Simulation summary

Q: What does r²SCAN+U give for monoclinic V2O3 (remark: not an altermagnet)?
A: The spin polarisation of a current along its best direction is 0.00 %, the largest altermagnetic splitting is 0.00 eV and the mean altermagnetic splitting is 0.000 eV.